{"compound": "cubic AlN (aluminum nitride)", "space_group": "F4̄3m, #216", "system": "pure shear stress on the (111) plane in the [1̄1̄2] direction", "method": "DFT-r2SCAN", "volume change (at 1.4% shear strain) [%]": 0.0, "volume change (at 3.5% shear strain) [%]": 0.0, "volume change (at 7% shear strain) [%]": -0.1, "volume change (at 10.5% shear strain) [%]": -0.2, "volume change (at 14% shear strain) [%]": -0.4, "volume change (at 17.5% shear strain) [%]": -0.6}
{"compound": "tetragonal Ru₂Al₃", "space_group": "I4/mmm, #139", "system": "structure type Os₂Al₃, tensile axis ∥ [110], other σ_ij = 0", "method": "DFT-r2SCAN", "volume change (at 1% tensile strain) [%]": 0.5, "volume change (at 2.5% tensile strain) [%]": 1.4, "volume change (at 5% tensile strain) [%]": 2.9, "volume change (at 7.5% tensile strain) [%]": 4.5}
{"compound": "PtAl2", "space_group": "Fm-3m", "system": "fluorite-type structure, in tension along [210], other stresses relaxed", "method": "DFT-r2SCAN", "remark": "past the first instability in r2SCAN", "volume change (at 10% tensile strain) [%]": 2.8, "volume change (at 12.5% tensile strain) [%]": 3.5, "volume change (at 15% tensile strain) [%]": 4.2, "volume change (at 17.5% tensile strain) [%]": 5.2, "volume change (at 20% tensile strain) [%]": 6.2, "volume change (at 22.5% tensile strain) [%]": 7.2}
{"compound": "cubic ScN (scandium nitride)", "space_group": "Fm3̄m, #225", "system": "tensile loading in the [100] direction, uniaxial stress state", "method": "DFT-r2SCAN", "remark": "past the first instability in r2SCAN", "volume change (at 20% tensile strain) [%]": 13.5, "volume change (at 22.5% tensile strain) [%]": 15.3, "volume change (at 25% tensile strain) [%]": 17.3}
{"compound": "cubic CdTe (cadmium telluride)", "space_group": "F4̄3m, #216", "system": "compressive loading in the [100] direction, uniaxial stress state", "method": "DFT-r2SCAN", "volume change (at 12% compressive strain) [%]": -2.8, "volume change (at 14% compressive strain) [%]": -3.4, "volume change (at 16% compressive strain) [%]": -4.0, "volume change (at 18% compressive strain) [%]": -4.8, "volume change (at 20% compressive strain) [%]": -5.6, "volume change (at 22% compressive strain) [%]": -6.5}
{"compound": "tetragonal NbAl₃ (niobium trialuminide)", "space_group": "I4/mmm, #139", "system": "D022 lattice held at a constant hydrostatic tension of 2 GPa and strained in tension along [100], other stresses relaxed, stress and strain counted from the hydrostatically loaded state", "method": "DFT-r2SCAN", "volume change (at 1% tensile strain) [%]": 0.6, "volume change (at 2.5% tensile strain) [%]": 1.4, "volume change (at 5% tensile strain) [%]": 2.9, "volume change (at 7.5% tensile strain) [%]": 4.6, "volume change (at 10% tensile strain) [%]": 6.2, "volume change (at 12.5% tensile strain) [%]": 7.8}
{"compound": "IrO2", "space_group": "P42/mnm", "system": "rutile-type structure, in shear on (010) along [001], other stresses relaxed", "method": "DFT-r2SCAN", "remark": "run without spin, though a magnetic state lies lower at the highest stress", "volume change (at 1.4% shear strain) [%]": 0.0, "volume change (at 3.5% shear strain) [%]": 0.0, "volume change (at 7% shear strain) [%]": 0.0, "volume change (at 10.5% shear strain) [%]": -0.1, "volume change (at 14% shear strain) [%]": -0.1, "volume change (at 17.5% shear strain) [%]": -0.1}
{"compound": "RuSi", "space_group": "Pm-3m", "system": "under a constant hydrostatic pressure of 4 GPa, in tension along [111], other stresses relaxed, stress and strain counted from the hydrostatic state", "method": "DFT-r2SCAN", "remark": "past the first instability in r2SCAN", "volume change (at 10% tensile strain) [%]": 3.8, "volume change (at 12.5% tensile strain) [%]": 4.9, "volume change (at 15% tensile strain) [%]": 5.9, "volume change (at 17.5% tensile strain) [%]": 6.9, "volume change (at 20% tensile strain) [%]": 7.9, "volume change (at 22.5% tensile strain) [%]": 8.9}
{"compound": "Re", "space_group": "P63/mmc", "system": "in shear on (0001) along [1-100], other stresses relaxed", "method": "DFT-r2SCAN", "remark": "in r2SCAN the structure is unstable, or nearly so, even before it's strained", "volume change (at 8.4% shear strain) [%]": 0.5, "volume change (at 8.8% shear strain) [%]": 0.6, "volume change (at 9.2% shear strain) [%]": 0.6, "volume change (at 9.6% shear strain) [%]": 0.7, "volume change (at 10.5% shear strain) [%]": 0.8}
{"compound": "cubic SrF₂ (strontium fluoride)", "space_group": "Fm3̄m, #225", "system": "CaF2-type, under pure shear stress on (001) along [100]", "method": "DFT-r2SCAN", "remark": "past the first instability in r2SCAN", "volume change (at 49% shear strain) [%]": 6.1}
{"compound": "cubic Nb (niobium)", "space_group": "Im3̄m, #229", "system": "pure shear stress on the (112) plane in the [111̄] direction", "method": "DFT-r2SCAN", "volume change (at 1.4% shear strain) [%]": 0.0, "volume change (at 3.5% shear strain) [%]": 0.0}
{"compound": "Ru (ruthenium)", "space_group": "P6₃/mmc, #194", "system": "ordered substitutional alloy with W occupying 1/16 of the Ru sites, charge-neutral Ru₁₅W cell with P6̄m2 symmetry, under [0001] uniaxial tensile stress, remaining stresses zero", "method": "DFT-r2SCAN", "volume change (at 14.1% tensile strain) [%]": 8.2, "volume change (at 14.4% tensile strain) [%]": 8.4, "volume change (at 15% tensile strain) [%]": 8.7}
{"compound": "orthorhombic NiSi (nickel monosilicide)", "space_group": "Pnma, #62", "system": "MnP-type, b < a < c, uniaxial strain perpendicular to (010), transverse lattice vectors fixed", "method": "DFT-r2SCAN", "remark": "past the first instability in r2SCAN", "volume change (at 15% tensile strain) [%]": 15.0, "volume change (at 18% tensile strain) [%]": 18.0, "volume change (at 21% tensile strain) [%]": 21.0, "volume change (at 24% tensile strain) [%]": 24.0, "volume change (at 27% tensile strain) [%]": 27.0, "volume change (at 30% tensile strain) [%]": 30.0}
{"compound": "orthorhombic ZrSi₂ (zirconium disilicide)", "space_group": "Cmcm, #63", "system": "C49-type, c < a < b, shear on the (010) plane in the [001] direction, all other stresses relaxed", "method": "DFT-r2SCAN", "volume change (at 1.4% shear strain) [%]": 0.0, "volume change (at 3.5% shear strain) [%]": 0.2, "volume change (at 7% shear strain) [%]": 0.6, "volume change (at 10.5% shear strain) [%]": 1.3, "volume change (at 14% shear strain) [%]": 2.2, "volume change (at 15.8% shear strain) [%]": 2.7}
{"compound": "Cu", "space_group": "Fm-3m", "system": "in shear on (111) along [1-10], other stresses relaxed", "method": "DFT-r2SCAN", "volume change (at 1.4% shear strain) [%]": 0.0, "volume change (at 3.5% shear strain) [%]": 0.0, "volume change (at 7% shear strain) [%]": 0.1, "volume change (at 10.5% shear strain) [%]": 0.2, "volume change (at 12.2% shear strain) [%]": 0.3, "volume change (at 14% shear strain) [%]": 0.4}
{"compound": "cubic Al₃Sc (scandium trialuminide)", "space_group": "Pm3̄m, #221", "system": "L1_2 structure, at 4 GPa hydrostatic pressure, uniaxial tension along [100], other stresses relaxed, stress and strain measured from the pressurized state", "method": "DFT-r2SCAN", "remark": "past the first instability in r2SCAN", "volume change (at 30% tensile strain) [%]": 20.4, "volume change (at 32.5% tensile strain) [%]": 22.0, "volume change (at 35% tensile strain) [%]": 23.5}
{"compound": "cubic Ni₃Al (trinickel aluminide)", "space_group": "Pm3̄m, #221", "system": "AuCu₃-type structure, shear strain on (111) in [1̄1̄2], with all other stresses allowed to relax", "method": "DFT-PBEsol", "remark": "past the first instability in PBEsol", "volume change (at 17.5% shear strain) [%]": 1.1, "volume change (at 21% shear strain) [%]": 1.6, "volume change (at 24.5% shear strain) [%]": 2.3, "volume change (at 28% shear strain) [%]": 3.1, "volume change (at 31.5% shear strain) [%]": 4.0, "volume change (at 35% shear strain) [%]": 4.8}
{"compound": "hexagonal HfB₂ (hafnium diboride)", "space_group": "P6/mmm, #191", "system": "AlB₂-type, (0001)[11̄00] shear, other stress components relaxed", "method": "DFT-r2SCAN", "volume change (at 1.4% shear strain) [%]": 0.0, "volume change (at 3.5% shear strain) [%]": 0.2, "volume change (at 7% shear strain) [%]": 0.6, "volume change (at 10.5% shear strain) [%]": 1.3, "volume change (at 14% shear strain) [%]": 2.3, "volume change (at 17.5% shear strain) [%]": 3.5}
{"compound": "hexagonal ZrB₂ (zirconium diboride)", "space_group": "P6/mmm, #191", "system": "structure type AlB₂, tensile axis ∥ [0001], other σ_ij = 0", "method": "DFT-r2SCAN", "volume change (at 30% tensile strain) [%]": 21.5, "volume change (at 32.5% tensile strain) [%]": 23.4, "volume change (at 35% tensile strain) [%]": 25.3, "volume change (at 37.5% tensile strain) [%]": 27.3}
{"compound": "tetragonal SiO₂ (silica)", "space_group": "P4₁2₁2, #92", "system": "low cristobalite, [001] uniaxial tensile loading, transverse and shear stresses relaxed", "method": "DFT-r2SCAN", "volume change (at 1% tensile strain) [%]": 1.3, "volume change (at 2.5% tensile strain) [%]": 3.2}
{"compound": "cubic SiC (silicon carbide)", "space_group": "F4̄3m, #216", "system": "constant hydrostatic P = 4 GPa, tension ∥ [100], other σ_ij relaxed, σ and ε referenced to the state under P alone", "method": "DFT-r2SCAN", "volume change (at 15% tensile strain) [%]": 9.7, "volume change (at 17.5% tensile strain) [%]": 11.8, "volume change (at 20% tensile strain) [%]": 13.8, "volume change (at 22.5% tensile strain) [%]": 16.2, "volume change (at 25% tensile strain) [%]": 18.8, "volume change (at 27.5% tensile strain) [%]": 21.5}
{"compound": "GaN (gallium nitride)", "space_group": "P6₃mc, #186", "system": "ordered substitutional alloy with Sc occupying 1/4 of the Ga sites, wurtzite phase, neutral P3m1 Ga₃ScN₄ cell with complete (0001) layers of Sc, sheared on the (101̄0) plane in the [1̄21̄0] direction, remaining stresses relaxed to zero", "method": "DFT-r2SCAN", "remark": "a metastable form, as the cell has a lower one with no load", "volume change (at 21% shear strain) [%]": -1.5, "volume change (at 23.1% shear strain) [%]": -2.0, "volume change (at 24.5% shear strain) [%]": -2.3, "volume change (at 26.2% shear strain) [%]": -2.7, "volume change (at 28% shear strain) [%]": -3.2}
{"compound": "cubic GaSb (gallium antimonide)", "space_group": "F4̄3m, #216", "system": "tensile axis [100], superimposed isotropic tension held at 2 GPa, remaining stresses relaxed, with the hydrostatically expanded crystal as the stress and strain reference", "method": "DFT-r2SCAN", "volume change (at 15% tensile strain) [%]": 9.2, "volume change (at 17.5% tensile strain) [%]": 11.0, "volume change (at 20% tensile strain) [%]": 12.9, "volume change (at 22.5% tensile strain) [%]": 14.6, "volume change (at 25% tensile strain) [%]": 16.2, "volume change (at 27.5% tensile strain) [%]": 17.8}
{"compound": "tetragonal TiAl (titanium aluminide)", "space_group": "P4/mmm, #123", "system": "L1_0 structure, equibiaxial tension in the (001) plane, stress-free along the normal", "method": "DFT-r2SCAN", "remark": "run without spin, though a magnetic state lies lower at the highest stress", "volume change (at 0.8% biaxial strain) [%]": 0.8, "volume change (at 2% biaxial strain) [%]": 2.0, "volume change (at 4% biaxial strain) [%]": 3.4, "volume change (at 6% biaxial strain) [%]": 4.6}
{"compound": "cubic NiAl (nickel monoaluminide)", "space_group": "Pm3̄m, #221", "system": "pure shear stress on the (110) plane in the [11̄0] direction", "method": "DFT-r2SCAN", "remark": "past the first instability in r2SCAN", "volume change (at 49% shear strain) [%]": 4.0, "volume change (at 52.5% shear strain) [%]": 5.0, "volume change (at 56% shear strain) [%]": 6.2, "volume change (at 57.8% shear strain) [%]": 6.9, "volume change (at 59.5% shear strain) [%]": 7.7}
{"compound": "hexagonal ZnO (zinc oxide)", "space_group": "P6₃mc, #186", "system": "wurtzite-type, compressed along [21̄1̄0] with transverse and shear stresses relaxed to zero", "method": "DFT-r2SCAN", "remark": "past the first instability in r2SCAN", "volume change (at 14% compressive strain) [%]": -6.4, "volume change (at 16% compressive strain) [%]": -7.7, "volume change (at 18% compressive strain) [%]": -9.1, "volume change (at 20% compressive strain) [%]": -10.5, "volume change (at 22% compressive strain) [%]": -12.0, "volume change (at 24% compressive strain) [%]": -13.6}
{"compound": "TiN (titanium nitride)", "space_group": "Fm3̄m, #225", "system": "ordered substitutional alloy with Si occupying 1/8 of the N sites, neutral Ti8N7Si cell of symmetry Fm-3m, in tension along [100], other stresses relaxed", "method": "DFT-r2SCAN", "volume change (at 1% tensile strain) [%]": 0.6, "volume change (at 2.5% tensile strain) [%]": 1.6, "volume change (at 5% tensile strain) [%]": 3.3, "volume change (at 7.5% tensile strain) [%]": 4.9, "volume change (at 10% tensile strain) [%]": 6.6, "volume change (at 12.5% tensile strain) [%]": 8.4}
{"compound": "tetragonal Sn (tin)", "space_group": "I4₁/amd, #141", "system": "white-tin-type structure, (110)[001] shear, other stresses relaxed", "method": "DFT-r2SCAN", "volume change (at 1.4% shear strain) [%]": 0.0, "volume change (at 3.5% shear strain) [%]": 0.1, "volume change (at 7% shear strain) [%]": 0.2}
{"compound": "cubic RuAl (ruthenium aluminide)", "space_group": "Pm3̄m, #221", "system": "tensile loading in the [210] direction, uniaxial stress state", "method": "DFT-r2SCAN", "volume change (at 15% tensile strain) [%]": 7.3}
{"compound": "hexagonal MoSi₂ (molybdenum disilicide)", "space_group": "P6₂22, #180", "system": "C40 phase, pure shear stress on the (0001) plane in the [011̄0] direction", "method": "DFT-r2SCAN", "remark": "treated as a metal, though r2SCAN gives it a small gap", "volume change (at 1.4% shear strain) [%]": 0.0, "volume change (at 3.5% shear strain) [%]": 0.1, "volume change (at 7% shear strain) [%]": 0.2, "volume change (at 10.5% shear strain) [%]": 0.4, "volume change (at 14% shear strain) [%]": 0.8, "volume change (at 17.5% shear strain) [%]": 1.2}
{"compound": "Ge (germanium)", "space_group": "Fd3̄m, #227", "system": "ordered substitutional alloy with P occupying 1/16 of the Ge sites, cell formula Ge₁₅P, SG F4̄3m, charge 0, shear plane (111), shear direction [112̄], other σ_ij = 0", "method": "DFT-r2SCAN", "volume change (at 21% shear strain) [%]": -1.8, "volume change (at 24.5% shear strain) [%]": -2.2, "volume change (at 28% shear strain) [%]": -2.7, "volume change (at 31.5% shear strain) [%]": -3.4, "volume change (at 35% shear strain) [%]": -4.2, "volume change (at 38.5% shear strain) [%]": -4.9}
{"compound": "tetragonal TiO₂ (titanium dioxide)", "space_group": "P4₂/mnm, #136", "system": "rutile-type lattice, shear plane (010), shear direction [001], with relaxation of all other stresses", "method": "DFT-r2SCAN", "remark": "past the first instability in r2SCAN", "volume change (at 24.5% shear strain) [%]": 1.3, "volume change (at 28% shear strain) [%]": 1.7, "volume change (at 31.5% shear strain) [%]": 2.2, "volume change (at 33.4% shear strain) [%]": 2.5, "volume change (at 35% shear strain) [%]": 2.8, "volume change (at 36.8% shear strain) [%]": 3.3}